- amorphous In-Ga-Zn-O (In:Ga:Zn = 2:1:3), O atom (bonded to 2 In and 2 Zn; 2.77 Å from the defect) at interstitial H (charge -1; as H on metal; nearest metals Zn at 1.6 Å, Zn at 1.7 Å, Zn at 2.8 Å, Zn at 2.8 Å and Ga at 3.0 Å): HSE06 on r²SCAN geometries (remark: such values missed their lab check; a learned potential made the glass; usually not the lowest form at this charge) quadrupole coupling C_Q of ¹⁷O -2.95 MHz